Q: What does rev-vdW-DF2 give for the reaction Rh(CH2CHCH2)3* + H* → Rh(CH2CHCH2)2* + CH3CHCH2* on Rh(211) (remark: the saddle is only one stage's, and another may be higher; DFT didn't follow the whole path)?
A: The length of the breaking Rh-C bond in the transition state is 2.25 Å, the C···H distance in the TS geometry (bond making) is 1.50 Å, the rigid-slab imaginary frequency at the first-order saddle point, given as a positive number is 947 cm⁻¹, the net Bader charge of the adsorbate at the transition state is -0.27 e and the ZPVE correction to the forward barrier height is 0.01 eV.

Task: estimate the rev-vdW-DF2 result for the reaction Rh(CH2CHCH2)2(CH2CCH2)* → Rh(CH2CHCH2)2* + CH2CCH2* on Si-terminated MnP-type RhSi(011) (axes b < a < c).
Answer: length of the breaking Rh-C bond in the transition state 2.96 Å, rigid-slab imaginary frequency at the first-order saddle point, given as a positive number 58 cm⁻¹, net Bader charge of the adsorbate at the transition state -1.83 e and ZPVE correction to the forward barrier height 0.01 eV

Q: What does rev-vdW-DF2 give for Rh(CH2CHCH2)(CO)* dissociation into Rh(CH2CHCH2)* and CO* on the Al/Rh-terminated RhAl(110) surface?
A: The length of the breaking Rh-C bond in the transition state is 2.52 Å, the rigid-slab imaginary frequency at the first-order saddle point, given as a positive number is 117 cm⁻¹, the net Bader charge of the adsorbate at the transition state is -1.27 e and the ZPVE correction to the forward barrier height is -0.05 eV.